We ran DFT-HSE06 on Ga2 In2 S1 Se3 [Pm, no. 6] and found that its excess enthalpy over a mechanical mixture of P21/m InGaS2 and P21/m InGaSe2 is 1.02 meV atom⁻¹.